Calculated properties

As3SbTa5 (space group Cm, #8); GGA-PBE; density of states within about 0.2 eV of the Fermi level 0.330 states/eV per atom
O6RuSnSr2 (space group I4/m, #87), -1.6% uniaxial strain along [001]; GGA-PBEsol; density of states within about 0.2 eV of the Fermi level 0.404 states/eV per atom; spin polarisation near the Fermi level -99.12 %; largest spin moment on one atom 1.352 μB
La2Ag4MgTl (space group P4/mmm); revPBE; density of states within about 0.2 eV of the Fermi level 0.722 states/eV per atom
HfN3Ta2 (space group P-3m1, #164); r²SCAN; density of states within about 0.2 eV of the Fermi level 0.359 states/eV per atom